Calculated properties

## Ge5C (Imm2, No. 44)
DFT (LDA) results
density of states within about 0.4 eV of the Fermi level: 0.064 states/eV per atom
highest zone-centre vibration of the computed cell: 648.2 cm⁻¹